When an O vacancy with added N near the interface of amorphous HfO2 on amorphous In2O3 (1.3 Å into the amorphous In2O3 from interface 1) is calculated with HSE06 (remark: one site in one model; this method missed its lab check), the isotropic part of the 14N hyperfine tensor at the atom with the largest spin, charge state +2 is 36.5 MHz.
When a threefold-coordinated N with a dangling bond (bonded to three Ga) near the SiO2/GaN(1-100) interface (GaN side of interface 1, d = 1.0 Å) is calculated with HSE06 (remark: one site in one model; this method missed its lab check), the isotropic part of the 14N hyperfine tensor at the atom with the largest spin, charge state 0 is 34.9 MHz.
When an O vacancy plus added NH near the interface between amorphous SiO2 and the amorphous InGaZnO4 beneath it (1.3 Å from interface 1 on the amorphous InGaZnO4 side) is calculated with HSE06 (remark: one site in one model; the passivant doesn't stay bonded at the defect; this method missed its lab check), the isotropic part of the 14N hyperfine tensor at the atom with the largest spin, charge state +3 is 30.5 MHz.
When defect complex of an oxygen vacancy and an added nitrogen atom near the a-Al2O3/a-InGaZn4O7 heterointerface (0.2 Å from interface 1 on the amorphous Al2O3 side) is calculated with HSE06 (remark: one site in one model; this method missed its lab check), the isotropic part of the 14N hyperfine tensor at the atom with the largest spin, charge state +2 is 33.0 MHz.
When V_Ga near the interface of pseudomorphic Al0.5Ga0.5N on GaN(0001) (in Al0.5Ga0.5N, 6.0 Å from interface 2 (GaN (000-1), N face, against Al0.5Ga0.5N), 4 N neighbours) is calculated with HSE06 (remark: one site in one model; this method missed its lab check), the isotropic part of the 14N hyperfine tensor at the atom with the largest spin, charge state -1 is 15.6 MHz.
We ran HSE06 on defect complex of an oxygen vacancy and an added nitrogen atom near the a-Al2O3/a-In3GaZn2O8 heterointerface (0.6 Å from interface 2 on the amorphous In3GaZn2O8 side) (remark: one site in one model; this method missed its lab check) and found that its isotropic part of the 14N hyperfine tensor at the atom with the largest spin, charge state +3 is 21.7 MHz.
We ran HSE06 on aluminum substituting for a threefold-coordinated silicon atom bonded to three nitrogen atoms close to the interface of SiO2 on Si3N4 (2.0 Å from interface 1 on the amorphous Si3N4 side) (remark: one site in one model; this method missed its lab check) and found that its isotropic part of the 14N hyperfine tensor at the atom with the largest spin, charge state +1 is 42.3 MHz.
We ran HSE06 on defect complex of an oxygen vacancy and an added nitrogen atom near the a-HfO2/a-In3GaZn2O8 heterointerface (0.5 Å from interface 1 on the amorphous In3GaZn2O8 side) (remark: one site in one model; this method missed its lab check) and found that its isotropic part of the 14N hyperfine tensor at the atom with the largest spin, charge state 0 is 27.3 MHz.
When an O vacancy plus added NH near the interface between amorphous Al2O3 and the amorphous InGa3Zn2O8 beneath it (0.3 Å from interface 1 on the amorphous InGa3Zn2O8 side) is calculated with HSE06 (remark: one site in one model; the passivant doesn't stay bonded at the defect; this method missed its lab check), the isotropic part of the 14N hyperfine tensor at the atom with the largest spin, charge state +2 is 20.1 MHz.
When defect complex of an oxygen vacancy and an added nitrogen atom near the a-Al2O3/a-InGaZnO4 heterointerface (0.7 Å from interface 2 on the amorphous InGaZnO4 side) is calculated with HSE06 (remark: one site in one model; this method missed its lab check), the isotropic part of the 14N hyperfine tensor at the atom with the largest spin, charge state +3 is 21.2 MHz.
We ran HSE06 on an N vacancy near the interface of a Si3N4 layer on the polar faces of Al0.25Ga0.75N (Si3N4/Al0.25Ga0.75N interface #2 (N-polar, (000-1)), 1.8 Å on the amorphous Si3N4 side, bonded to 3 Si) (remark: one site in one model; the carrier is trapped on other atoms nearby; this method missed its lab check) and found that its isotropic part of the 14N hyperfine tensor at the atom with the largest spin, charge state 0 is 25.9 MHz.
When an N-Ga3 dangling bond near the polar GaN/Si3N4 interfaces (1.0 Å from the Si3N4/N-face GaN(000-1) interface (interface 2), on the GaN side) is calculated with HSE06 (remark: one site in one model; this method missed its lab check), the isotropic part of the 14N hyperfine tensor at the atom with the largest spin, charge state 0 is 35.5 MHz.
We ran HSE06 on defect complex of an oxygen vacancy and an added nitrogen atom near the a-HfO2/a-InGa3Zn2O8 heterointerface (0.1 Å from interface 2 on the amorphous HfO2 side) (remark: one site in one model; this method missed its lab check) and found that its isotropic part of the 14N hyperfine tensor at the atom with the largest spin, charge state +3 is 22.7 MHz.
We ran HSE06 on an N dangling bond (backed by three Ga) with S in place of the N near the interface of Al2SiO5 on GaN(0001) (1.2 Å from the Al2SiO5/N-face GaN(000-1) interface (interface 2), on the GaN side) (remark: one site in one model; this method missed its lab check) and found that its isotropic part of the 14N hyperfine tensor at the atom with the largest spin, charge state +1 is 35.7 MHz.
When an O vacancy with added N near the interface of amorphous Al2O3 on amorphous SiO2 (1.2 Å into the amorphous Al2O3 from interface 1) is calculated with HSE06 (remark: one site in one model; this method missed its lab check), the isotropic part of the 14N hyperfine tensor at the atom with the largest spin, charge state +2 is 28.5 MHz.
We ran HSE06 on N substituting for O, with extra H, close to the interface of amorphous Al2O3 with bixbyite-type In2O3(001) (7.2 Å inside the bixbyite In2O3 layer, measured from interface 1) (remark: one site in one model; the passivant doesn't stay bonded at the defect; this method missed its lab check) and found that its isotropic part of the 14N hyperfine tensor at the atom with the largest spin, charge state +1 is 26.5 MHz.
We ran HSE06 on an O vacancy with added N near the interface of amorphous HfO2 on amorphous InGaZn4O7 (1.8 Å into the amorphous InGaZn4O7 from interface 1) (remark: one site in one model; this method missed its lab check) and found that its isotropic part of the 14N hyperfine tensor at the atom with the largest spin, charge state +4 is 41.6 MHz.